DFT results

Calculations on orthorhombic CdO4Sn2Zn (space group Imm2, no. 44) (at p = 1.5 GPa) with r2SCAN+D3(BJ) yield a m_h* (harmonic average over directions) of 0.520 m0.

With PBE+D3(BJ), we obtain for monoclinic CuC5N3H4S (space group P2_1, no. 4) a m_h* (harmonic average over directions) of 1.502 m0.